Computed values

We ran rVV10 on an iron atom occupying a germanium lattice site in α-germanium(II) selenide (1 of 16 replaced) and found that its net spin moment of the cell is 4 μB and its largest spin moment on one atom is 3.185 μB.

We ran vdW-DF2 on neutral interstitial nickel in Al5NiHf [P4/mmm] (28-site supercell, all Δμ = 0 relative to the elemental phases) (remark: doubtful: it includes the strain energy of another functional's geometry) and found that its formation energy is -0.13 eV.

We ran optPBE-vdW on Pd2Pt4V(110) surface [C2/m] (3.5 Å slab) and found that its density of states within about 0.2 eV of the Fermi level is 0.936 states/eV per atom.

When Cd3Mg3S5Se [Pm] is calculated with DFT (LDA), the calculated widest gap near the Fermi level is 1.228 eV and the calculated gap between filled and empty levels is 1.228 eV.

When neutral interstitial oxygen in CuCa4 [Pm-3m] (40-atom host supercell) is calculated with MS-B86bl (remark: doubtful), the density of states within about 0.4 eV of the Fermi level is 0.885 states/eV per atom.

We ran r²SCAN+D3(BJ) on a neutral phosphorus vacancy defect (site 5 of 8) in Al3Ga5P8 [Cm] (32-atom host supercell) (remark: doubtful) and found that its net spin moment of the cell is 0.111 μB and its largest spin moment on one atom is 0.022 μB.

When a neutral tantalum vacancy defect (next to 8 Nb and 6 Ta) in PdNb4Ta5 [P4/mmm] (40-atom host supercell) is calculated with DFT (PBEsol), the density of states within about 0.4 eV of the Fermi level is 1.098 states/eV per atom.

We ran DFT (PBEsol) on neutral interstitial strontium in Al6PtSr [P4/mmm] (32-atom host supercell) and found that its density of states within about 0.4 eV of the Fermi level is 0.284 states/eV per atom.

We ran DFT (LDA) on a neutral selenium vacancy defect in Sc4As3Se [Cmmm] (32-atom host supercell) and found that its density of states within about 0.4 eV of the Fermi level is 0.334 states/eV per atom.

We ran BEEF-vdW on SnZnNbTi [Pmmm] and found that its density of states within about 0.4 eV of the Fermi level is 0.549 states/eV per atom.

When Sn3In3Au4Sb2 [Cm] is calculated with hybrid DFT (HSE06), the density of states within about 0.4 eV of the Fermi level is 0.342 states/eV per atom.

When Al3Zr2(100) surface [Fdd2] (4.8 Å slab) is calculated with DFT (r2SCAN), the density of states within about 0.2 eV of the Fermi level is 0.862 states/eV per atom.

We ran DFT (r2SCAN) on Ga8Ag3CuV2Zr2 [Fmm2] (remark: doubtful: the cells may be in different spin or electronic states, so their differences needn't come from the stated change) and found that its density of states within about 0.4 eV of the Fermi level is 0.551 states/eV per atom and its energy of mixing from ZrVCu2Ga4 and ZrVAg2Ga4 in the P4mm structure is 15.24 meV/atom.

When an indium atom occupying a cadmium lattice site in Zn3CdSeTe3 [R3m] (1 of 4 replaced) is calculated with hybrid DFT (HSE06), the calculated widest gap near the Fermi level is 1.100 eV and the calculated gap between filled and empty levels is 0.000 eV.

We ran DFT (PBEsol) on ZnRh4Zr2Sc [R-3m] and found that its calculated band gap is 0.00 eV.

When FeMgF4 [C2/c] is calculated with hybrid DFT (HSE06), the calculated gap between filled and empty levels is 3.999 eV and the largest spin moment on one atom is 3.601 μB.